First-principles data

Compound & Symmetry & Theory & Remark & Magnetization M [μ_B/atom] \\
\hline
Ti-Mn-Co-Pb compound TiMnCo$_4$Pb$_2$ & P4/nmm & AM05 & - & 0.88 \\
potassium plutonium chloride (K$_2$PuCl$_6$) & C2/m & PBEsol+U+D4 & - & 0.44 \\
V-Mn-Fe-In compound VMnFeIn & F$\bar{4}$3m & WC & doubtful & 0.24 \\
Lu2IrCo & P4/mmm & MS-PBEl & - & 0.17 \\